We ran r2SCAN+rVV10 on C34H26F2N10O4Pd (P-1) and found that its hole effective mass along a direction 9° from [110] is 1.9 m0, its hole effective mass along a direction 20° from [1−10] is 4.5 m0 and its hole effective mass m_h* at 15° from the (001) normal is 12 m0.
When La3Ga5SiO14 (P3) is calculated with hybrid DFT (HSE06), the theoretical band gap is 5.54 eV.
We ran DFT (r2SCAN) on NbNi2Pt2 (C2/c) and found that its magnitude of C_Q(Ni) is 9.89 MHz and its maximum nickel nuclear quadrupole resonance (NQR) frequency is 5.00 MHz.
We ran DFT (r2SCAN) on BaCa2Ag2 (I4/mmm) and found that its n(Ba 5p) per atom summed over filled states is 6.0, its occupied Ba 5p band centre relative to E_F is -14.52 eV, its n(Ag 4d) per atom summed over filled states is 9.9 and its occupied Ag 4d band centre relative to E_F is -5.00 eV.
When MnCoSn (Pmmn) is calculated with DFT (r2SCAN), the mean Bader effective charge Q_B of Mn is 0.51 e, the mean Bader effective charge Q_B of Co is -0.47 e and the mean Bader effective charge Q_B of Sn is -0.03 e.
When SrFe3Si2 (P6_3/mmc) is calculated with DFT (r2SCAN) (remark: metallic, and in good metals electrons carry most of the heat), the ratio of bulk to shear moduli (K/G) is 1.53, the longitudinal sound velocity v_L is 5.79 km s⁻¹, the v_t is 3.42 km s⁻¹, the average acoustic velocity is 3.79 km s⁻¹, the T_Debye is 441 K and the glass limit of κ_lat is 1.1 W/(m K).
When Zr2TiTe4 (C2/m) is calculated with r2SCAN+rVV10 (remark: metallic, and in good metals electrons carry most of the heat), the ratio of bulk to shear moduli (K/G) is 1.65, the longitudinal sound velocity v_L is 4.01 km s⁻¹, the v_t is 2.32 km s⁻¹, the average acoustic velocity is 2.58 km s⁻¹, the T_Debye is 258 K and the glass limit of κ_lat is 0.54 W/(m K).
When Bi3PoCl7 (P3m1) is calculated with r2SCAN+rVV10, the principal component of the electric field gradient at the bismuth site is -60.4 ×10²¹ V/m², the quadrupole asymmetry parameter for bismuth is 0.01, the magnitude of C_Q(Bi) is 616 MHz, the maximum bismuth nuclear quadrupole resonance (NQR) frequency is 103 MHz, the principal component of the electric field gradient at the polonium site is 32.8 ×10²¹ V/m² and the quadrupole asymmetry parameter for polonium is 0.00.
We ran DFT (r2SCAN) on BaCaCoN2 (C2/m) and found that its elastic stiffness C44 is 20.8 GPa, its elastic stiffness C55 is 21.3 GPa, its elastic stiffness C66 is 22.2 GPa, its elastic stiffness C15 is -3.5 GPa, its elastic stiffness C25 is -3.3 GPa and its elastic stiffness C35 is 2.1 GPa.
When C14H6Cl2CuN2O8 (P-1) is calculated with r2SCAN+rVV10, the elastic stiffness C45 is 1.6 GPa, the elastic stiffness C46 is 0.0 GPa and the elastic stiffness C56 is -2.0 GPa.
We ran r2SCAN+rVV10 shifted to the HSE06 gap on AlAsO3 (R-3) and found that its index of refraction at 589 nm for light polarized perpendicular to the c-axis is 1.90 and its real part of the refractive index for E ∥ c at 589 nm is 1.77.
When YNiSi3 (Cmmm) is calculated with DFT (r2SCAN), the density of states at the Fermi energy is 0.24 per eV per atom.
We ran DFT (r2SCAN) on Fe4Ni5Rh2 (P-1) and found that its principal component of the electric field gradient at the rhodium site is 1.75 ×10²¹ V/m² and its quadrupole asymmetry parameter for rhodium is 0.27.
We ran DFT (r2SCAN) on In5S5Br (Pmn2_1) and found that its bulk modulus K is 37 GPa.
We ran DFT (r2SCAN) on Fe4PdAl5 (P4/mmm) and found that its shear modulus of elasticity is 83.8 GPa, its elastic modulus is 205 GPa, its Poisson's ratio is 0.22, its calculated density is 6.08 g/cm3, its incompressibility K is 122 GPa and its Ranganathan–Ostoja-Starzewski anisotropy index is 1.1.
We ran DFT (r2SCAN) on LaMg2Cu2Sn2 (R-3m) and found that its cell volume per atom is 22.0 A^3/atom.
We ran DFT (r2SCAN) on LaFeGa3 (Pm-3m) and found that its nearest-neighbour Fe–Ga distance is 2.31 Å and its nearest-neighbour La–Ga distance is 3.26 Å.
We ran DFT (r2SCAN) on CaLa2PdIn3Ge2 (Amm2) and found that its N_4s(E_F) of Ge in states/(eV·Ge atom) is 0.052 and its N_4p(E_F) of Ge in states/(eV·Ge atom) is 0.13.
When ordered Zr0.5Ti0.5S3 (Pm) is calculated with r2SCAN+rVV10, the average electron effective mass is 1.00 m0.
We ran r2SCAN+rVV10 on C9H7ClF3NO4S (P-1) and found that its bulk modulus K is 12 GPa.
We ran r2SCAN+rVV10 on C15H14O5 (P-1) and found that its nearest-neighbour H–O distance is 1.02 Å, its nearest-neighbour C–H distance is 1.08 Å, its nearest-neighbour C–O distance is 1.23 Å and its d_NN(C–C) is 1.38 Å.
When Ba2MgIr2Ga (Ibam) is calculated with DFT (r2SCAN), the elastic stiffness C44 is 22.7 GPa, the elastic stiffness C55 is 35.2 GPa and the elastic stiffness C66 is 24.3 GPa.
When Rb4P2S6 (P2_1/c) is calculated with r2SCAN+rVV10, the ΔE(VB1–VB2) is 0.00 eV.
When ScPuO5 (C2/c) is calculated with r2SCAN shifted to the HSE06 gap, the real part of the refractive index for E ∥ c at 589 nm is 2.30, the RI (589 nm, ⊥ bc plane) is 2.53 and the RI at 589 nm (along b) is 2.64.
We ran DFT (r2SCAN) on Li3Sc2NpSe6 (C2/m) and found that its nearest-neighbour Li–Se distance is 2.70 Å, its nearest-neighbour Sc–Se distance is 2.73 Å and its nearest-neighbour Np–Se distance is 2.89 Å.
We ran DFT (r2SCAN) on Co2NiIr (I-4m2) and found that its Bader volume averaged over Co sites is 10.1 Å^3, its Bader volume averaged over Ni sites is 10.4 Å^3 and its Bader volume averaged over Ir sites is 16.7 Å^3.
When MnTi(PO4)2 (P21/m) is calculated with r2SCAN+U, the n(O 2p) per atom summed over filled states is 5.0 and the barycentre of the filled part of the O 2p band referenced to the valence band edge E_v is -4.35 eV.
When KMo2S4 (P2) is calculated with r2SCAN shifted to the HSE06 gap, the theoretical absorption edge offset above E_g is 0.45 eV, the direct absorption onset at α = 10 μm⁻¹ is 1.18 eV, the direct optical absorption coefficient α at λ = 589 nm is 7.0 per μm and the η_max of an ideal 0.5 μm thick solar cell (direct transitions only) is 16.1 %.
We ran DFT (r2SCAN) on Pt2GaGe (P2_1/m) and found that its average interband dielectric loss factor ε″ over the 800–2500 nm band is 23.
When HfNbMoIr (F-43m) is calculated with DFT (r2SCAN), the reflectivity at 450 nm is 64 %, the reflectivity at 550 nm is 57 %, the reflectivity at 633 nm is 56 % and the reflectivity at 650 nm is 57 %.
We ran DFT (r2SCAN) on YMgNiZn (F-43m) and found that its ΔH_f is -0.24 eV/atom.
When C24H40N2O12 (P-1) is calculated with hybrid DFT (HSE06), the theoretical band gap is 3.23 eV.